clean monoclinic HfO2(001) surface, surface O atom (bonded to 2 Hf, and to Ti of the adsorbate; 0.3 Å above the adsorbate-free surface's top heavy atom; one of 2 alike) beside reacted TiCl4 (split into Cl3Ti (on Hf and O) and Cl (on Hf)), at a coverage of 0.95/nm² / PBEsol ΔSCF on r2SCAN+rVV10 geometries (remark: its lab check passed, but had no case like this; the surface is metastable, as it has a lower form; other products may be lower) / core-level O 1s binding energy (from the vacuum level of the adsorbate-free surface, calibrated to one measured line) 536.46 eV / core-level O 1s binding-energy shift (relative to the substrate's own line) 0.27 eV
Ir(111) slab with a p(2×2) array of O adatoms in threefold fcc positions (¼ monolayer), surface O atom (bonded to Ir, and to Si of the adsorbate; 0.8 Å above the adsorbate-free surface's top heavy atom) beside intact adsorbed SiF2, at a coverage of 0.98/nm² / PBEsol ΔSCF on r2SCAN+rVV10 geometries (remark: its lab check passed, but had no case like this; a bond of the surface opens) / core-level O 1s binding energy (from the Fermi level, calibrated to one measured line) 529.16 eV
dehydrated amorphous SiO2 surface exposing strained silicon atoms and bearing 1.4 free OH groups per square nanometer, surface O atom (bonded to Si, and to B of the adsorbate; 0.9 Å below the adsorbate-free surface's top heavy atom) beside reacted BCl3 (split into BCl2 (on O) and Cl (on Si)), at a coverage of 0.69/nm² / HSE06 ΔSCF on r2SCAN+rVV10 geometries (remark: its lab check passed, but had no case like this; one small patch, and a learned potential made the glass; the surface is metastable, as it has a lower form; other products may be lower) / core-level O 1s binding energy (from the vacuum level of the adsorbate-free surface, calibrated to one measured line) 538.65 eV / core-level O 1s binding-energy shift (relative to the substrate's own line) 0.49 eV
Mo(110) with half a monolayer of O adsorbed at three-fold hollows in a (2×1) pattern, surface O atom (bonded to 3 Mo, and to Ti of the adsorbate; 0.1 Å above the adsorbate-free surface's top heavy atom; one of 2 alike) beside the adsorbed product of the step Ti(NMe2)4 → Ti(NMe2)3* + NMe2*, at a coverage of 0.89/nm² / r2SCAN ΔSCF on r2SCAN+rVV10 geometries (remark: its lab check passed, but had no case like this; the product may have lower forms) / core-level O 1s binding energy (from the Fermi level, calibrated to one measured line) 530.68 eV